DFT results

## wurtzite SiGe (P63mc), (10-10) surface, 16.9 Å film, hydrogen-capped
PBEsol results
ionization energy: 4.26 eV

## Co2Ni3Si10 (Immm, #71)
GFN1-xTB (tight binding) results
cell volume per atom: 14.3 Å3/atom